Computed values

1. B1 magnesium monoxide, gap: G0W0, wavelength: 589, thickness: 500: an independent-particle absorption spectrum (r2SCAN, shifted to G0W0's gap) theoretical height of the onset of absorption above the band gap 0.00 eV, refractive index at 589 nm 1.64, birefringence at 589 nm 0.000 [observed: refractive index = 1.736 (fcc, at 589 nm)]
2. zircon-type scandium orthovanadate (I4₁/amd), gap: G0W0, wavelength: 589, thickness: 500: an independent-particle absorption spectrum (r2SCAN, shifted to G0W0's gap) theoretical height of the onset of absorption above the band gap 0.49 eV, refractive index at 589 nm 2.16, birefringence at 589 nm 0.169
3. HfSiO4 (I41/amd), gap: HSE06, wavelength: 193, thickness: 500: an independent-particle absorption spectrum (r2SCAN, shifted to HSE06's gap) theoretical height of the onset of absorption above the band gap 0.39 eV, refractive index at 193 nm 2.16, birefringence at 193 nm 0.052
4. spinel manganous ferrite (Fd3̄m), gap: HSE06, wavelength: 589, thickness: 500: an independent-particle absorption spectrum (r2SCAN+U, shifted to HSE06's gap) theoretical height of the onset of absorption above the band gap 0.57 eV, refractive index at 589 nm 2.58, birefringence at 589 nm 0.000 [observed: refractive index = 2.3 (jacobsite, at 589 nm)]
5. MgZnO2 (P3m1), gap: HSE06, wavelength: 589, thickness: 500: an independent-particle absorption spectrum (r2SCAN, shifted to HSE06's gap) theoretical height of the onset of absorption above the band gap 0.02 eV, refractive index at 589 nm 1.81, birefringence at 589 nm 0.002
6. Cu₇TlP₁₆ (copper thallium phosphide) (P1), gap: HSE06, wavelength: 589, thickness: 500: an independent-particle absorption spectrum (r2SCAN, shifted to HSE06's gap) theoretical height of the onset of absorption above the band gap 0.55 eV, refractive index at 589 nm 4.25, birefringence at 589 nm 0.239
7. CsCuO (Cmcm), gap: HSE06, wavelength: 589, thickness: 500: an independent-particle absorption spectrum (r2SCAN, shifted to HSE06's gap) theoretical height of the onset of absorption above the band gap 0.07 eV, refractive index at 589 nm 2.01, birefringence at 589 nm 0.429
8. HfSnS₃ (hafnium tin sulfide) (Pnma), gap: HSE06, wavelength: 589, thickness: 500: an independent-particle absorption spectrum (r2SCAN+rVV10, shifted to HSE06's gap) theoretical height of the onset of absorption above the band gap 0.49 eV, refractive index at 589 nm 3.24, birefringence at 589 nm 0.108
9. indium oxide hydroxide (Pmn2₁), gap: HSE06, wavelength: 589, thickness: 500: an independent-particle absorption spectrum (r2SCAN, shifted to HSE06's gap) theoretical height of the onset of absorption above the band gap 0.12 eV, refractive index at 589 nm 1.92, birefringence at 589 nm 0.017
10. Na₂ZnNbP₃O₁₂ (Cc), gap: HSE06, wavelength: 589, thickness: 500: an independent-particle absorption spectrum (r2SCAN, shifted to HSE06's gap) theoretical height of the onset of absorption above the band gap 0.10 eV, refractive index at 589 nm 1.76, birefringence at 589 nm 0.016
11. Ba3Mo2O9 (R-3c), gap: HSE06, wavelength: 589, thickness: 500: an independent-particle absorption spectrum (r2SCAN, shifted to HSE06's gap) theoretical height of the onset of absorption above the band gap 0.13 eV, refractive index at 589 nm 2.15, birefringence at 589 nm 0.130
12. monoclinic SFWO, gap: HSE06, wavelength: 589, thickness: 500: an independent-particle absorption spectrum (r2SCAN+U, shifted to HSE06's gap) theoretical height of the onset of absorption above the band gap 0.14 eV, refractive index at 589 nm 2.43, birefringence at 589 nm 0.239
13. silver iron disulfide (I4̄2d), gap: own, wavelength: 589, thickness: 500: r2SCAN theoretical height of the onset of absorption above the band gap 0.36 eV, theoretical Kane energy of the transition across the least direct gap 0.53 eV, refractive index at 589 nm 3.41, birefringence at 589 nm 0.517
14. LiCu2SbS4 (I-42m), gap: HSE06, wavelength: 589, thickness: 500: an independent-particle absorption spectrum (r2SCAN, shifted to HSE06's gap) theoretical height of the onset of absorption above the band gap 0.02 eV, refractive index at 589 nm 3.15, birefringence at 589 nm 0.797
15. Sc₄Ti₃O₁₂ (scandium titanium oxide) (P1̄), gap: HSE06, wavelength: 589, thickness: 500: an independent-particle absorption spectrum (r2SCAN, shifted to HSE06's gap) theoretical height of the onset of absorption above the band gap 0.10 eV, refractive index at 589 nm 2.25, birefringence at 589 nm 0.081
16. K2SnP2 (Ibam), gap: HSE06, wavelength: 589, thickness: 500: an independent-particle absorption spectrum (r2SCAN+rVV10, shifted to HSE06's gap) theoretical height of the onset of absorption above the band gap 0.33 eV, refractive index at 589 nm 2.66, birefringence at 589 nm 0.369